Simulation summary

- single Zn atom on freestanding monolayer 1H-TaS2 with a V_Ta defect: r2SCAN+rVV10 on rev-vdW-DF2 geometries (remark: this method missed its lab check; noisy, as this method makes the sheet falsely magnetic) binding energy at the most stable site, relative to the free atom (positive = bound) 3.92 eV, saddle-point energy for passing through, measured from the free-atom limit -3.03 eV, energy relative to an adatom on the pristine sheet at its deepest site -3.00 eV, energy relative to an adatom on the pristine sheet at the transition state for passing through -2.11 eV